crystal; system; functional; remark; result
Cl-terminated α-cristobalite SiO2(101) (4.9 Cl/nm²); reaction MoOCl4 → MoOCl4(Cl)* (in which the surface's Si-Cl bond parts, with what it took from the surface in brackets), surface cell area 1.63 nm²; r²SCAN+rVV10; -; "Bader partial charge on the reacting Si atom in the transition-state structure 3.30 e; Bader partial charge on the reacting Cl atom in the transition-state structure -0.65 e; Bader partial charge on the reacting Mo atom in the transition-state structure 2.38 e; Bader partial charge on the reacting O atom in the transition-state structure -0.95 e"
clean (111) facet of Pt; "reaction C5H4N* + H2O → pyridine + OH* at a full inhibitor layer of pyridine (bound by pyridine → C5H4N* + ½ H2; 4.2 per nm²), 10 Pa gas pressure, 1.67 nm² cell"; transition-state theory on rev-vdW-DF2//r²SCAN+rVV10; r2SCAN+rVV10 missed its lab check on layers' densities and losses; "Arrhenius Ea of the reaction from the adsorbed state at 250 °C 1.51 eV; log10 k_fwd (k_fwd in s⁻¹, adsorbed reactant) at 250 °C -3.7; log kb (base 10, backward reaction, s⁻¹) at 250 °C 9.1; log10 of the reaction probability per impingement at T = 250 °C -16.9"
clean CoSi2(111) terminated by a Si-Co-Si trilayer; "MoCl5 adsorbed on a full inhibitor layer of (dimethylamino)trimethylsilane (bound by SiMe3(NMe2) → SiC5H14N* + H*; 2.7 per nm²), surface cell area 1.10 nm²"; transition-state theory on rev-vdW-DF2//r²SCAN+rVV10; "not checked against measurements; the adsorbed precursor is ionized, so this holds only at about one per cell; with estimated vibrations"; "Ea(molecular desorption, 400 °C) in the Arrhenius rate law 0.88 eV; decadic logarithm of the molecular desorption rate constant in s⁻¹ at 250 °C 8.3; decadic logarithm of the molecular desorption rate constant in s⁻¹ at 400 °C 10.2; decadic logarithm of the molecular desorption rate constant in s⁻¹ at 550 °C 11.4"
bare Mo(110); "tricarbonyl(trimethylenemethane)ruthenium adsorbed on a full inhibitor layer of acetylacetone (enol) (bound by Hacac → C5H7O2* + ½ H2; 3.3 per nm²), less one molecule per cell,, 1.54 nm² cell, gas at 10 Pa"; transition-state theory on optB88-vdW//r²SCAN+rVV10; "not checked against measurements; it binds more strongly between the inhibitors; rates may be too high at low temperature; with estimated vibrations"; log10 of the fractional coverage of physisorbed or chemisorbed intact molecules in equilibrium with the gas at 250 °C, not counting reactions -7.7